DFT results

formula, system, theory, remark, result
"defective SrZrO3 (perovskite, 8 f.u. cell, 1 Zr vacancy + 2 O vacancies)", "lowest arrangement found, stress-free, space group P1", r2SCAN+rVV10, not checked against measurements; the perovskite cell is partly reconstructed, average Sr–ligand bond length 2.592 Å; minimum first-shell bond length R_min of Sr 2.313 Å; effective number of nearest neighbors around Sr 6.8; maximum displacement of strontium atoms from their ideal sites 2.98 Å; average Zr–ligand bond length 2.076 Å; minimum first-shell bond length R_min of Zr 1.922 Å
B4 SrO with 4 Be_Sr per 16 f.u., "one quasi-random cell, stress-free, space group P1", r2SCAN+rVV10, not checked against measurements; the wurtzite cell is probably only metastable; the wurtzite cell's phonons weren't tested, average Sr–ligand bond length 2.461 Å; effective number of nearest neighbors around Sr 4.7; average Be–ligand bond length 1.568 Å; effective number of nearest neighbors around Be 3
polar o-Hf0.5Zr0.5O2 with 6.25% of the cations replaced by Sr and 3.12% of the O sites left vacant as compensation, "(001) film at 0% biaxial strain, one quasi-random Hf15Zr15Sr2O62 cell", r2SCAN+rVV10, -, mean bond distance of Sr to its bonded neighbours 2.452 Å